DFT results

We ran r2SCAN+rVV10 on KAuS (space group Cmcm) and found that its ρ_calc is 5.65 g/cm³, its ΔE vs. competing phases is -22 meV per atom and its energy of cohesion is 3.45 eV atom⁻¹.